Simulation summary

With DFT (r2SCAN), we obtain for a bromine interstitial (Br$_{i}$) in cubic Pt in Fm-3m, no. 225 (lowest-energy site, Br coordinated by 4 Pt) (remark: run without spin, though r2SCAN would give the crystal moments) a minimum Br-Pt distance of 2.23 Å and a separation of the bromine atom from the closest ideal Br-neighboring platinum lattice site of 1.70 Å.